DFT results

RbMnC2O6 (space group P-1, #2)
functional: r²SCAN+U
ΔHf: -1.81 eV per atom

Nb4VMo (space group P-3m1)
functional: r²SCAN
ΔHf: 0.00 eV per atom

ZnLa2N2 (space group I4/mmm, #139)
functional: r²SCAN
ΔHf: -1.12 eV per atom

Y2LiNaS4 (space group Imma, #74)
functional: r²SCAN
ΔHf: -2.12 eV per atom

RhPbRbF6 (space group Imma, #74)
functional: r²SCAN
ΔHf: -2.36 eV per atom

CoFe3 (space group P4/mmm, #123)
functional: r²SCAN
ΔHf: -0.12 eV per atom

SrCaPd4 (space group F-43m)
functional: r²SCAN
ΔHf: -0.68 eV per atom

MgSnP2O8 (space group C2/m, #12)
functional: r²SCAN
ΔHf: -2.42 eV per atom

CoCdP4O12 (space group C2/c, #15)
functional: r²SCAN+U
ΔHf: -2.25 eV per atom

LaSiTe3 (space group P2_1/c, #14)
functional: r²SCAN+rVV10
ΔHf: -1.02 eV per atom

URuH5 (space group Immm)
functional: r²SCAN
ΔHf: -0.32 eV per atom

KCs3Po2 (space group P-4m2, #115)
functional: r²SCAN+rVV10
ΔHf: -1.08 eV per atom

Bi2TmNa3S6 (space group C2/m, #12)
functional: r²SCAN
ΔHf: -1.30 eV per atom

ThSr3Te7 (space group Imm2, #44)
functional: r²SCAN+rVV10
ΔHf: -1.45 eV per atom

AuBa2LiSb2 (space group P-6m2, #187)
functional: r²SCAN+rVV10
ΔHf: -1.10 eV per atom

Sc2LaO4 (space group Cmcm, #63)
functional: r²SCAN
ΔHf: -3.59 eV per atom

Ag2NaCl4 (space group Imma, #74)
functional: r²SCAN+rVV10
ΔHf: -1.05 eV per atom

Al3YCaO7 (space group Cmm2, #35)
functional: r²SCAN
ΔHf: -3.43 eV per atom

Y2Ni2SiC (space group Immm)
functional: r²SCAN
ΔHf: -0.60 eV per atom

edgarbaileyite (Hg6Si2O7)
functional: r²SCAN
ΔHf: -1.41 eV per atom

C12H8P8 (space group P-1, #2)
functional: r²SCAN+rVV10
ΔHf: 0.06 eV per atom

TlRbSe (space group P2_1/m, #11)
functional: r²SCAN+rVV10
ΔHf: -0.87 eV per atom

Na2BaPuCl8 (space group P2/m)
functional: r²SCAN+rVV10
ΔHf: -2.31 eV per atom

Pt2Mg2Ge (space group C2/c, #15)
functional: r²SCAN
ΔHf: -0.75 eV per atom